First-principles data

monoclinic AlGa3P2As2 [Pm, monoclinic], neutral vacant Ga site (site 1 of 3), 32-atom host supercell by HISS (remark: doubtful: the moment doesn't fit the electron count, so bands are partly filled on this k-mesh) => calculated maximum gap around the Fermi energy 1.220 eV, calculated energy separation between the highest filled and lowest empty states 0.000 eV, net spin magnetization integrated over the cell 1.5 μB, highest spin magnetic moment among all atomic sites 0.401 μB
Li3SrNb4O12 [Im-3] by r2SCAN+D3(BJ)-ATM => DOS near EF (about ±0.4 eV) 0.147 states/eV per atom
orthorhombic Ga3AuV12 [Pmmm, orthorhombic], neutral vacant vanadium site (site 3 of 5), 32-atom host supercell by HISS => DOS near EF (about ±0.4 eV) 0.735 states/eV per atom
La6ZnBi2 [P-62m], (10-10) surface, 15.0 Å film by r2SCAN+D3(BJ) => DOS near EF (about ±0.2 eV) 1.463 states/eV per atom
tetragonal In8CoCa2 [P4/mmm, tetragonal], neutral vacant In site (site 1 of 3), 33-atom host supercell by DFT-HSE06 => DOS near EF (about ±0.4 eV) 0.383 states/eV per atom
Ag4Al3, (100) film, about 11 Å thick ({211} on the underlying cubic axes), with Cu for the outermost Ag by DFT-r2SCAN => work function φ 4.5 eV
orthorhombic NiPd2Te2 (110) surface [Ibam, orthorhombic], 10.9 Å thick by DFT-PBEsol => γ_surf 0.9 J/m²
trigonal BiNiTe [P3m1, trigonal], Sb incorporated on the Bi sublattice, 1/9 substitution by BLYP => DOS near EF (about ±0.4 eV) 0.463 states/eV per atom
tetragonal ZrSc12Mg3 [P4/mmm, tetragonal], Hf incorporated on the Sc sublattice (site 2 of 5), 1/24 substitution by DFT-HSE06 (remark: doubtful: it includes the strain energy of another functional's geometry) => substitutional energy 0.0 eV
hexagonal AlAuCa (10-10) surface [P-62m, hexagonal], 18.5 Å thick by SOGGA => γ_surf 1.0 J/m²
cubic silver tetracyanoborate [P-43m, cubic], Zn incorporated on the N sublattice, 1/16 substitution by DFT (LDA) (remark: doubtful) => calculated maximum gap around the Fermi energy 1.409 eV
monoclinic Zr2TiHfS8 [C2, monoclinic] by MACE-MPA-0+D3(BJ) (machine-learned potential) => energy relative to the composition-weighted average of HfZrS4 and TiZrS4 in their C2/c forms 3.230 meV atom⁻¹
tetragonal IrMnBaAs2 (100) surface [I-4m2, tetragonal], 3.9 Å thick by DFT-HSE06 (remark: not the ground state; doubtful) => work function φ 3.9 eV
Cd4HgS4Te [Cm], (010) surface, 8.4 Å film by r2SCAN+rVV10 => CBM depth below vacuum 4.2 eV
tetragonal ZnCd2MgSe4 [P-42m, tetragonal], neutral vacant Mg site, 32-atom host supercell by DSH (remark: doubtful) => net spin magnetization integrated over the cell 0.250 μB, highest spin magnetic moment among all atomic sites 0.041 μB
hexagonal scandium monoselenide [P63/mmc, hexagonal], neutral vacant Se site (site 1 of 2), 32-atom host supercell by DFT-r2SCAN => average outward movement of the atoms coordinating the defect site -0.057 Å, largest displacement magnitude among host-lattice atoms 0.078 Å
rhombohedral Ru3V2Ge2 [R3m, rhombohedral] by DFT-HSE06 => calculated minimum vertical band gap 1.533 eV
tetragonal Ga2Co3V (110) surface [P4/mmm, tetragonal], 5.7 Å thick by PBEsol+DMFT => maximum PM-phase persistent d-shell moment 1.123 μB, largest instantaneous d-shell magnetic moment 1.996 μB, quasi-particle mass in units of the bare band mass 2.727
hexagonal Zn3Zr (0001) surface [P63/mmc, hexagonal], 10.8 Å thick by DFT (LDA) (remark: doubtful: it includes the strain energy of another functional's geometry) => γ_surf 1.8 J/m²
trigonal SnSi4C3Ge2 [P3m1, trigonal], As incorporated on the C sublattice (next to 1 Si), 1/9 substitution by DFT-r2SCAN => substitutional energy 1.3 eV
Co2AgAl [P3m1], (11-20) surface, 8.1 Å film by DFT-HSE06 => work function φ 4.3 eV
monoclinic Mo2WNbSe8 [Cm, monoclinic], neutral W on the Mo site (site 2 of 2), 24-atom host supercell by rVV10 => DOS near EF (about ±0.4 eV) 0.371 states/eV per atom
trigonal SnSiBi2Te6 [P31m, trigonal] by TASK => orientationally averaged effective hole mass (harmonic average) 0.419 m_e
trigonal GaIn2NSb2 (11-20) surface [P3m1, trigonal], 4.1 Å thick by DFT-r2SCAN => VBM depth below vacuum 5.3 eV